DFT results

Compound & Space group & Case & Functional & Remark & Result \\
\hline
Ti$_{2}$CdAu & P4mm, No. 99 & 1 + 1 superlattice & LDA & doubtful: the average over energy may be far from the value at the Fermi level itself, and can even change the other way & density of states N(E) averaged over approximately E$_{F}$ ± 0.4 eV 0.837 states/eV per atom \\
CdHgMg$_{4}$S$_{2}$Te$_{3}$Se & Cm, No. 8 & 2 + 2 superlattice & optB88-vdW & - & hole effective mass (harmonic mean over directions) 0.291 m₀ \\